Computed values

- Si dangling bond (backed by two O and one Si) with added OH near the interface of SiO2 on Si(110), in the amorphous SiO2, 1.4 Å away from interface 1: HISS (remark: one site in one model; the site was built around H, so may be tight; a lower structure may be missing; not checked against measurements) OH-radical binding energy (bound if >0), q = 0 before and after binding 5.52 eV, binding energy (positive if bound) relative to a free OH radical (Fermi level at the VBM of Si) 4.75 eV, binding energy (positive if bound) relative to a free OH radical (Fermi level at mid-gap of Si) 5.45 eV, binding energy (positive if bound) relative to a free OH radical (Fermi level at the CBM of Si) 5.52 eV